First-principles data

[r²SCAN] monoclinic HfO2 (No. 14), native Hf interstitial, in its lowest form at each charge (remark: not checked against measurements): relaxation volume in charge state +2 with the Fermi level at the valence band maximum = 15.0 Å³, relaxation volume in charge state +2 with the Fermi level at the conduction band minimum = 16.8 Å³, dΔE_f/dε for (001) in-plane biaxial strain (positive in tension), q = +2, εF = 0 at the VBM = -168 meV/%, strain derivative of the defect formation energy under uniaxial tension along [100], charge state +2, Fermi level at the VBM = -5 meV/%
[DD-r2SCAN] C (No. 227), native C interstitial complexed with a native C interstitial, in its lowest form at each charge: relaxation volume in charge state 0 = 19.1 Å³, minimum dE_f/dε over defect orientations for biaxial tensile strain in the (001) plane, charge state 0 = -1192 meV/%, (dE_f/dε_∥)_max over orientations, (001) biaxial strain, tension positive, q = 0 = -646 meV/%, lowest slope of formation energy vs. tensile strain among defect orientations, uniaxial stress along [110], charge 0 = -646 meV/%, rate of change of the formation energy with uniaxial-stress tensile strain along [110], q = 0, highest value over orientations = -149 meV/%
[r²SCAN] 3C-SiC, Rh atom occupying a Si lattice site, in its lowest form at each charge (remark: not checked against measurements): relaxation volume in charge state +1 with the Fermi level at the valence band maximum = 4.5 Å³, relaxation volume in charge state +1 with the Fermi level at the conduction band minimum = 4.0 Å³, dΔE_f/dε for (001) in-plane biaxial strain (positive in tension), q = +1, εF = 0 at the VBM = -85 meV/%, strain derivative of the defect formation energy under uniaxial tension along [110], charge state +1, Fermi level at the VBM = -45 meV/%
[DD-r2SCAN] Si, substitutional Pt, in its lowest form at each charge: relaxation volume in charge state +2 with the Fermi level at the valence band maximum = -0.8 Å³, relaxation volume in charge state +2 with the Fermi level at the conduction band minimum = -6.2 Å³, dΔE_f/dε for (001) in-plane biaxial strain (positive in tension), q = +2, εF = 0 at the VBM = 6 meV/%, strain derivative of the defect formation energy under uniaxial tension along [110], charge state +2, Fermi level at the VBM = 3 meV/%